Calculated properties

interstitial carbon near the 4H-SiC(1-100)/SiO2 interface (0.1 Å into the amorphous SiO2 from interface 1, bonded to 1 C + 1 O + 1 Si at charge +2, bonded to 1 C + 3 Si at charge -2) was studied in TASK (remark: one site in one model; a metastable level in HSE06; includes a wider rearrangement of the stack; the same calculation in HSE06 missed its lab check), where its transition level above valence band of 4H-SiC (+1/0) equals 0.75 eV.

interstitial H near the interface of Al2O3 on 4H-SiC(0001) (2.5 Å into the 4H-SiC from interface 1, the Si face, (0001), of 4H-SiC against Al2O3, bonded to 1 C + 1 Si at charge +1, bonded to 3 Si at charge -1) was studied in HISS (remark: one site in one model; its depth differs with its charge; the same calculation in HSE06 missed its lab check), where its transition level above valence band of 4H-SiC (+1/-1) equals 2.41 eV.